(110)-oriented Ce$_3$Ni$_3$Sb$_4$ surface (space group I$\bar{4}$3d)
functional: RPBE
CH adsorption energy using the revised PBE functional of Hammer, Hansen and Nørskov: 1.79 eV